Calculated properties

When the Ni(Ga) defect in GaN (charge 0, spin 3/2, about C3v symmetry, nucleus: Ni with 4 N at 1.94 to 1.95 Å, part of the defect and with the most spin) is calculated with r2SCAN on HSE06 geometries (remark: transition-metal guests' couplings missed their lab check; the orbital term is left out, and may be large), the b(⁶¹Ni) (A∥ = a_iso + 2b) is 0.73 MHz.